Calculated properties

When Ca1 P1 Rh1(100) surface (I41md) (slab thickness = 8.2 Å) is calculated with hybrid DFT (HSE06) (remark: doubtful: it includes the strain energy of another functional's geometry), the surface energy is 1.12 J/m². When Au1 Mg1 Y2(110) surface (P4/mmm) (slab thickness = 12.9 Å) is calculated with HISS+SOC (remark: doubtful: it includes the strain energy of another functional's geometry), the surface energy is 1.10 J/m². When the (10-10) surface of Ga3Al2SbN3As3 (P31m) (10.3 Å film) is calculated with DFT (PBEsol), the surface energy is 0.05 J/m². We ran PET-MAD-S 1.6 (machine-learned potential) on the (11-20) surface of GaAl3P2As2 (P3m1) (7.9 Å film) and found that its surface energy is 0.78 J/m².